Calculated properties

| crystal | symmetry | system | method | remark | result |
|---|---|---|---|---|---|
| HfMnAs2O8 | I-4m2, No. 119 | neutral point defect V_As (site 2 of 2), 36-atom cell | r2SCAN | not the ground state; doubtful | mean outward displacement of first-shell atoms from the defect site 0.434 Å; largest host-atom relaxation distance 0.763 Å |
| RhWNb6 | Pm-3, No. 200 | neutral point defect V_W, 32-atom cell | r2SCAN | - | mean outward displacement of first-shell atoms from the defect site 0.031 Å; largest host-atom relaxation distance 0.038 Å |
| TiSi3O8 | C2 | neutral Si vacancy (site 1 of 2), 24-atom cell | PBEsol | - | mean outward displacement of first-shell atoms from the defect site 0.155 Å; largest host-atom relaxation distance 0.886 Å |
| SnGe2SiO8 | Cmmm, No. 65 | neutral point defect V_O (next to 2 Ge and 1 Sn), 24-atom cell | r2SCAN | - | mean outward displacement of first-shell atoms from the defect site -0.174 Å; largest host-atom relaxation distance 0.684 Å |
| Pd3MnCa2As4 | P-4m2, No. 115 | neutral point defect Pd_As (site 2 of 3), 30-atom cell | r2SCAN | - | mean outward displacement of first-shell atoms from the defect site 0.190 Å; largest host-atom relaxation distance 0.277 Å |
| MgRh2Ni | I-4m2 | neutral Mg-on-Rh antisite (site 1 of 2), 32-atom cell | r2SCAN | - | mean outward displacement of first-shell atoms from the defect site 0.048 Å; largest host-atom relaxation distance 0.070 Å |
| ZnCoY2 | P4/mmm, No. 123 | neutral point defect V_Zn, 32-atom cell | r2SCAN | - | mean outward displacement of first-shell atoms from the defect site 0.010 Å; largest host-atom relaxation distance 0.062 Å |
| SnGa3V12 | Pmmm, No. 47 | neutral point defect v_Ga (site 1 of 2), 32-atom cell | r2SCAN | - | mean outward displacement of first-shell atoms from the defect site -0.058 Å; largest host-atom relaxation distance 0.147 Å |
| Mg3Cd5S6Se2 | Cm | neutral S vacancy (site 3 of 6), 32-atom cell | r2SCAN | - | mean outward displacement of first-shell atoms from the defect site -0.217 Å; largest host-atom relaxation distance 0.756 Å |
| SnPtPd | P31m, No. 157 | neutral point defect V_Sn (next to 3 Pd and 6 Pt), 27-atom cell | r2SCAN | - | mean outward displacement of first-shell atoms from the defect site -0.168 Å; largest host-atom relaxation distance 0.570 Å |
| In3NiPt2La3 | P31m, No. 157 | neutral point defect V_In, 27-atom cell | r2SCAN | - | mean outward displacement of first-shell atoms from the defect site 0.018 Å; largest host-atom relaxation distance 0.195 Å |
| Sn3Pb3SSe5 | P3m1, No. 156 | neutral point defect Sn_Se (site 2 of 5), 36-atom cell | r2SCAN | - | mean outward displacement of first-shell atoms from the defect site -0.003 Å; largest host-atom relaxation distance 0.070 Å |
| CuPt3Sc2Si4 | P-4m2, No. 115 | neutral point defect V_Pt (12-fold site), 40-atom cell | r2SCAN | - | mean outward displacement of first-shell atoms from the defect site -0.052 Å; largest host-atom relaxation distance 0.079 Å |
| In2K3Br5 | I4/mmm, No. 139 | neutral point defect V_K (site 2 of 2), 30-atom cell | r2SCAN | - | mean outward displacement of first-shell atoms from the defect site 0.104 Å; largest host-atom relaxation distance 0.474 Å |
| NiRbC2N2Cl | I4/mmm, No. 139 | neutral point defect Cl_N, 28-atom cell | r2SCAN | - | mean outward displacement of first-shell atoms from the defect site 0.159 Å; largest host-atom relaxation distance 0.281 Å |
| Ga2Al2N3P | Cmm2 | neutral Al-on-Ga antisite, 32-atom cell | HSE06 | - | mean outward displacement of first-shell atoms from the defect site -0.048 Å; largest host-atom relaxation distance 0.060 Å |
| In2Pd | I4/mcm, No. 140 | neutral point defect V_Pd, 24-atom cell | r2SCAN | - | mean outward displacement of first-shell atoms from the defect site -0.043 Å; largest host-atom relaxation distance 0.055 Å |
| LuNbN2 | P63/mmc | neutral Nb vacancy, 32-atom cell | r2SCAN | - | mean outward displacement of first-shell atoms from the defect site 0.115 Å; largest host-atom relaxation distance 0.135 Å |
| Pd3PtSe8 | C2/m, No. 12 | neutral point defect V_Pd (site 1 of 2), 36-atom cell | r²SCAN+rVV10 | - | mean outward displacement of first-shell atoms from the defect site 0.139 Å; largest host-atom relaxation distance 0.375 Å |
| SnHfMg4O8 | F-43m, No. 216 | neutral point defect V_Mg, 28-atom cell | HSE06 | - | mean outward displacement of first-shell atoms from the defect site 0.238 Å; largest host-atom relaxation distance 0.357 Å |
| PtVHf2N | P4/mmm, No. 123 | neutral point defect v_Pt, 30-atom cell | r2SCAN | - | mean outward displacement of first-shell atoms from the defect site -0.001 Å; largest host-atom relaxation distance 0.143 Å |
| CoIr2Ti4 | R-3m, No. 166 | neutral point defect Co_Ir, 28-atom cell | r2SCAN | - | mean outward displacement of first-shell atoms from the defect site -0.035 Å; largest host-atom relaxation distance 0.054 Å |
| Ga3In5TeSe7 | P3m1, No. 156 | neutral point defect V_Se (site 7 of 7), 48-atom cell | r²SCAN+D3(BJ) | - | mean outward displacement of first-shell atoms from the defect site -0.007 Å; largest host-atom relaxation distance 0.709 Å |
| Pt3HfSe6Te2 | P3m1, No. 156 | neutral point defect Pt_Te (site 1 of 2), 36-atom cell | r²SCAN+D3(BJ) | - | mean outward displacement of first-shell atoms from the defect site -0.095 Å; largest host-atom relaxation distance 0.155 Å |
| NbTi5CN5 | P3m1, No. 156 | neutral point defect V_N (site 5 of 5), 48-atom cell | r2SCAN | - | mean outward displacement of first-shell atoms from the defect site 0.068 Å; largest host-atom relaxation distance 0.105 Å |
| ZnLaMg4 | Pmma, No. 51 | neutral point defect Mg_Zn, 24-atom cell | r2SCAN | - | mean outward displacement of first-shell atoms from the defect site 0.103 Å; largest host-atom relaxation distance 0.158 Å |
| Ti2HfGeO8 | Pm, No. 6 | neutral point defect Hf_Ti (site 1 of 2), 24-atom cell | r2SCAN | - | mean outward displacement of first-shell atoms from the defect site 0.087 Å; largest host-atom relaxation distance 0.336 Å |
| AuNiNb6 | Pm-3, No. 200 | neutral point defect V_Nb, 32-atom cell | r2SCAN | - | mean outward displacement of first-shell atoms from the defect site -0.012 Å; largest host-atom relaxation distance 0.123 Å |
| AlCd2AgSe4 | I-42m, No. 121 | neutral point defect V_Se, 32-atom cell | r2SCAN | - | mean outward displacement of first-shell atoms from the defect site -0.608 Å; largest host-atom relaxation distance 1.604 Å |
| BiSc2Te | R3m, No. 160 | neutral point defect V_Te, 28-atom cell | r2SCAN | - | mean outward displacement of first-shell atoms from the defect site 0.141 Å; largest host-atom relaxation distance 0.387 Å |
| AgMgCsS2 | Cmme, No. 67 | neutral point defect V_Mg, 30-atom cell | r2SCAN | - | mean outward displacement of first-shell atoms from the defect site 0.116 Å; largest host-atom relaxation distance 0.212 Å |
| In7N2PAs4 | Imm2 | neutral In vacancy (site 5 of 7), 28-atom cell | r2SCAN | doubtful: a label or description may not fit the structure that was computed | mean outward displacement of first-shell atoms from the defect site 0.085 Å |